Simulation summary

When the AlGaN$_{2}$(000$\bar{1}$)/NiSi interface is calculated with r2SCAN with HSE06 band edges (remark: this method failed its lab check), the n-SBH is 1.19 eV and the p-SBH is 2.99 eV.